## Al2Au3Sr in #63
r²SCAN results
nearest neighbours (Au–Al): 2.52 Å
nearest neighbours (Sr–Au): 3.30 Å

## CaPdC2O6 in #148
r²SCAN results
bulk modulus: 99 GPa

## La2CuZn4Ge3 in P-4m2
r²SCAN results
resistivity times mean free path along worst axis: 112 ×10⁻¹⁶ Ω m²

## BiCo3O8 in P21
HSE results
sizes of the largest moments within atomic spheres (Co): 0.98 μB